According to r²SCAN, Si solute at the Σ13 (510)/[001] symmetrical tilt grain boundary of fcc Al (substituting for Al 1.5 Å from the boundary plane, one solute atom per 1.22 nm²) (remark: this method missed its lab check) has a segregation energy ΔE_seg from a bulk Al substitutional site (negative if bound) of -0.31 eV.
According to PBEsol on HSE06 geometries, a nearest-neighbor Ga_Al–Ge_Al pair in 2H-AlN (charge 0, spin 1/2, about Cs symmetry, nucleus: Ge with 4 N at 1.96 to 1.99 Å, part of the defect and with the most spin) (remark: this charge is never the stable one; the isotropic part lacks core polarization) has an a_iso(⁷³Ge) of -511 MHz and a ⁷³Ge dipolar hyperfine constant T (A∥ = a_iso + 2T) of -5.20 MHz.